DFT results

crystal, symmetry, system, functional, result
tetragonal CuFeAlO₄, P4₁22, 600 K, r²SCAN+U, cutoff frequency for 50% of the phonon heat transport in 100 nm grains 62 1/cm; cutoff frequency for 90% of the phonon heat transport in 100 nm grains 300 1/cm
tetragonal MgHgSn₂As₄, I4̄, 600 K, r²SCAN+rVV10, κL along a 1.1 W/m-K; lattice thermal conductivity along the b axis 1.1 W/m-K; κL along c 0.95 W/m-K